Computed values

## InGaZnO₄ in the amorphous state, In atom (bonded to 6 O; 3.63 Å from the defect) at an O vacancy holding one H (charge -1; as H on metal; the missing O was bonded to 3 In and 1 Zn; nearest metals In at 2.1 Å, Zn at 2.3 Å, In at 2.5 Å, In at 2.8 Å and Ga at 3.0 Å)
r²SCAN results
remark: such values missed their lab check, which had only other elements; a learned potential made the glass; it may ionize in a larger cell; metals trap two of the electrons, and in HSE06 such forms are almost never as stable as charge +1; includes a lasting rearrangement of the glass
C_Q (e²qQ/h) of ¹¹⁵In: 222 MHz
electric field gradient asymmetry parameter: 0.49